Relaxed structures from a DFT study of the gas-phase protolysis Ti(N(CH3)2)4 + H2O2 → Ti(N(CH3)2)3(OOH) + HN(CH3)2

They can include metastable forms and fragments. Learned potentials proposed many of the starting structures.

A free molecule (6 C, 19 H, 3 N, 2 O and 1 Ti atoms, singlet), relaxed in ωB97X-D3(BJ):
31
pbc="F F F"
Ti 0.664 0.225 0.106
C -0.322 0.853 2.684
H -0.183 1.818 3.209
H -1.151 0.312 3.181
H 0.597 0.262 2.836
N -0.58 1.042 1.269
C -1.771 1.813 1.001
H -1.714 2.825 1.448
H -1.917 1.924 -0.083
H -2.673 1.322 1.417
C -0.838 -2.189 0.696
H -1.13 -2.959 -0.046
H -1.6 -1.396 0.678
H -0.866 -2.667 1.695
N 0.476 -1.645 0.399
C 1.502 -2.668 0.43
H 1.53 -3.181 1.411
H 2.493 -2.233 0.246
H 1.318 -3.444 -0.34
C 0.182 2.021 -2.072
H -0.807 2.471 -2.288
H 0.787 2.096 -2.997
H 0.668 2.638 -1.298
N 0.056 0.646 -1.624
C -0.597 -0.216 -2.586
H -0.662 -1.241 -2.193
H -1.622 0.135 -2.813
H -0.041 -0.25 -3.544
O 2.265 1.182 0.481
O 2.85 0.059 -0.223
H 3.087 0.443 -1.081

The products' complex (8 C, 26 H, 4 N, 2 O and 1 Ti atoms, singlet), relaxed in ωB97X-D3(BJ):
41
pbc="F F F"
Ti 0.303 -0.86 0.004
C -1.545 -1.14 -2.173
H -2.06 -1.555 -1.293
H -2.21 -0.371 -2.616
H -1.442 -1.955 -2.916
N -0.258 -0.579 -1.804
C 0.42 0.001 -2.94
H -0.147 0.857 -3.36
H 0.544 -0.735 -3.76
H 1.42 0.357 -2.657
C 2.296 3.276 1.324
H 2.721 2.681 2.145
H 3.127 3.639 0.7
H 1.776 4.155 1.751
N 1.414 2.436 0.52
C 0.754 3.147 -0.574
H 0.09 2.452 -1.108
H 1.512 3.514 -1.284
H 0.16 4.013 -0.225
C -1.994 1.024 0.633
H -2.053 1.064 -0.463
H -2.945 0.603 1.015
H -1.928 2.065 1.012
N -0.856 0.232 1.045
C -0.722 0.138 2.488
H -1.622 -0.307 2.954
H 0.142 -0.491 2.755
H -0.572 1.133 2.956
C -1.381 -3.147 1.063
H -1.147 -3.8 1.927
H -1.994 -3.746 0.358
H -2.004 -2.315 1.426
N -0.185 -2.641 0.436
C 0.692 -3.678 -0.066
H 0.187 -4.317 -0.817
H 1.06 -4.334 0.747
H 1.579 -3.233 -0.549
O 2.028 -0.71 0.762
H 0.704 1.999 1.101
O 2.131 0.086 -0.436
H 2.008 1.043 -0.082

The reactants' complex (8 C, 26 H, 4 N, 2 O and 1 Ti atoms, singlet), relaxed in ωB97X-D3(BJ):
41
pbc="F F F"
Ti -0.141 0.048 -0.061
C -1.258 -1.42 -2.443
H -1.247 -2.254 -1.727
H -2.297 -1.289 -2.8
H -0.641 -1.708 -3.317
N -0.761 -0.216 -1.814
C -0.754 0.94 -2.691
H -1.771 1.18 -3.056
H -0.375 1.828 -2.156
H -0.108 0.78 -3.576
C -2.773 1.46 0.412
H -2.871 2.555 0.544
H -2.918 1.225 -0.652
H -3.594 0.983 0.982
N -1.48 0.987 0.855
C -1.21 1.252 2.258
H -0.211 0.883 2.546
H -1.237 2.337 2.478
H -1.951 0.757 2.914
C -0.994 -2.411 1.427
H -0.575 -2.951 2.299
H -1.51 -3.161 0.796
H -1.749 -1.701 1.794
N 0.038 -1.708 0.684
C 1.073 -2.595 0.175
H 1.631 -3.091 0.991
H 1.81 -2.031 -0.417
H 0.645 -3.384 -0.474
C 1.711 2.379 0.409
H 1.53 3.175 -0.34
H 2.741 2.51 0.791
H 1.023 2.542 1.251
N 1.518 1.053 -0.16
C 2.423 0.801 -1.272
H 3.481 0.787 -0.946
H 2.206 -0.172 -1.74
H 2.331 1.576 -2.058
O 2.871 -0.462 1.886
H 2.506 0.112 1.171
O 1.752 -0.517 2.774
H 1.134 -1.082 2.265
